DFT results

| formula | space group | case | functional | remark | result |
|---|---|---|---|---|---|
| AgCdAsS₄ | I4̄ | - | r²SCAN+D3(BJ) | - | calculated band gap 1.73 eV |
| VMo2PtTe8 | P2/m | - | BEEF-vdW | - | net moment 0.14 μB per atom |
| beryllium mercury zinc selenide (BeHgZn₂Se₄) | R3m | +3% axial strain in the [0001] direction | r²SCAN | - | hole mass (harmonic mean over directions) 0.287 m_e; energy relative to the unstrained cell 6.771 meV/atom; uniaxial stress, positive in tension 3.194 GPa |
| vanadium sulfide (VS) | Pnma | under biaxial strain of -0.8% in the (010) plane | MGGAC | - | density of states within about 0.2 eV of the Fermi level 0.841 states/eV per atom |
| CdMg3S2Te2 | R3m | - | SevenNet-0 (machine-learned potential) | - | energy of formation -0.99 eV per atom |
| C₄H₄I₂HgN₂ | C2/c | - | r²SCAN+D3(BJ) | - | energy of formation -0.08 eV per atom |
| cobalt platinum silicide (CoPtSi) | P6₃/mmc | - | SevenNet-l3i5 (machine-learned potential) | without LO-TO splitting | top optical phonon 369 cm⁻¹ |
| intermetallic NbMnIn | P6₃/mmc | - | r²SCAN | - | elastic constant C33 215.7 GPa; elastic constant C44 48.51 GPa; largest spin moment on one atom 3.766 μB; orbital moment of the most magnetic element 0.021 μB; Poisson's ratio (Hill average) 0.281; longitudinal speed of sound in a polycrystal 4.796 km/s |
| intermetallic Pd₄AuCuSn₂ | Pmmm | under biaxial strain of -4.5% in the (001) plane | r²SCAN | - | volume 15.7 Å³ per atom |
| intermetallic Cr₃VAl₄ | P4/mmm | - | PBEsol+DMFT | - | calculated band gap 0.00 eV |
| Sc₂Se₂Te | R3m | - | r²SCAN+rVV10 | - | volume 25.8 Å³ per atom |
| CrB-type NbB | Cmcm | +2.25% biaxial strain in the (001) plane, other dimensions held | PBEsol | - | density of states within about 0.2 eV of the Fermi level 0.261 states/eV per atom; mean Fermi velocity 5.611 10⁵ m/s; energy relative to the unstrained cell 22.02 meV/atom; mean in-plane stress, positive in tension 13.44 GPa |
| Fe2CoPt3 | Cmmm | at 10 GPa | vdW-DF2 | - | density of states within about 0.4 eV of the Fermi level 0.986 states/eV per atom; spin polarisation near the Fermi level -34.06 %; largest spin moment on one atom 2.822 μB |
| Mn7In2O6 | C2/m | - | r²SCAN | - | density 5.697 g/cm³; mean distance to the nearest neighbour 2.123 Å; lattice constant a 17.89 Å; lattice constant b 3.100 Å; lattice constant c 7.742 Å; β of the conventional cell 105.3 ° |
| VNO₂F₆ | C2/m | - | r²SCAN+D3(BJ) | doubtful | volume 12.2 Å³ per atom |
| Ba₅Bi₂OTe | P4/mmm | - | SevenNet-0+D3(BJ) (machine-learned potential) | - | lowest optical phonon at the zone centre (negative if imaginary) -121.3 cm⁻¹ |
| calcium zinc oxide (Ca₄ZnO₅) | I4 | under biaxial strain of +0.5% in the (001) plane | r²SCAN | - | volume 13.2 Å³ per atom |
| intermetallic MnFeNi₆ | P4/mmm | +2.4% shear, axes [110] and [001] | MEAM (force field) | - | energy relative to the unstrained cell 2.041 meV/atom; shear stress 2.420 GPa |
| intermetallic PdRu₆ | R3̄m | - | PBEsol | - | density of states within about 0.2 eV of the Fermi level 1.111 states/eV per atom; shear modulus (Hill average) 178.3 GPa; Young's modulus (Hill average) 450.1 GPa; elastic constant C11 603.4 GPa; elastic constant C12 203.5 GPa; elastic constant C13 153.5 GPa |
| C₆H₁₂S₂ | P1̄ | at 1 GPa | rVV10 | - | calculated band gap 2.04 eV |
| Sc2FeGa4Ge2 | I4/mmm | - | r²SCAN | - | volume 17.0 Å³ per atom |
| Sr2IrPt3In4 | P-4m2 | at 6 GPa | r²SCAN | - | density 10.84 g/cm³; mean distance to the nearest neighbour 2.776 Å; change in volume -5.887 % |
| CaPb2 | R-3m | - | r²SCAN | - | bulk modulus 33 GPa |
| silver zinc aluminum telluride (AgZn₂AlTe₄) | I4̄2m | - | PBEsol | - | shear modulus (Hill average) 20.77 GPa; Young's modulus (Hill average) 54.74 GPa; elastic constant C11 68.12 GPa; elastic constant C12 40.68 GPa; elastic constant C13 41.62 GPa |
| intermetallic AlCu₇ | P2/m | - | PBEsol | - | energy of formation -0.07 eV per atom |
| intermetallic IrRu₈ | I4/mmm | - | LDA | - | density of states within about 0.2 eV of the Fermi level 1.030 states/eV per atom |
| BaZn2Si2O7 | Cmcm | - | PBEsol | - | mean electron mass 0.41 electron masses |
| Ca2Zr2N5 | P4/mmm | on the lattice of Ba2Zr2N5 | LDA | - | density of states within about 0.2 eV of the Fermi level 0.581 states/eV per atom |
| C₂H₈N₄O₃ | P2₁/c | at 0.5 GPa | rVV10 | - | lowest optical phonon at the zone centre (negative if imaginary) 54.44 cm⁻¹ |
| lithium sodium silver oxide (LiNa₂AgO₂) | I4/mmm | - | RPA@r²SCAN | doubtful: it includes the strain energy of another functional's geometry | energy of formation -1.22 eV per atom |
| Pb₃NiN₂O | P4/mmm | - | r²SCAN | - | density of states within about 0.2 eV of the Fermi level 0.425 states/eV per atom; spin polarisation near the Fermi level -44.40 %; largest spin moment on one atom 0.780 μB |
| nickel carbide (Ni₃C) | P6₃22 | under biaxial strain of +1.5% in the (101̄0) plane | PBEsol | - | density of states within about 0.2 eV of the Fermi level 0.651 states/eV per atom; energy relative to the unstrained cell 3.889 meV/atom; mean in-plane stress, positive in tension 4.412 GPa |